DFT results

Compound	Symmetry	Case	Functional	Remark	Base-10 logarithm of the solid solubility of oxygen at 100 °C in atoms per matrix atom	Base-10 logarithm of the solid solubility of oxygen at 400 °C in atoms per matrix atom	Base-10 logarithm of the solid solubility of oxygen at 800 °C in atoms per matrix atom
Ta2C	P-3m1	interstitial O, under 1 bar each of H2O and H2, if no compound forms	PBEsol on rescaled r2SCAN geometries	not checked against measurements	-2.9	-2.8	-2.5
Ta4N5	I4/m	interstitial O, under 1 bar each of H2O and H2, if no compound forms	PBEsol on rescaled r2SCAN geometries	not checked against measurements	-50.5	-29.1	-19.1
VSi2	P6222	interstitial O, under 1 bar of O2, if no compound forms	r2SCAN meta-GGA	not checked against measurements	-7.6	-6.2	-5.5